Calculated properties

| Crystal | Space group | Theory | Result |
|---|---|---|---|
| GdNiO2 (gadolinium nickel oxide) | C2/m | r2SCAN+U | ρ 6.41 g/cc; energy above the lowest-energy combination of other phases 297 meV/atom |
| Al2Ga3In3Mg8Sr4N16 | Pm | r²SCAN | ρ 4.73 g/cc; energy above the lowest-energy combination of other phases 21 meV/atom; E_coh 4.18 eV per atom |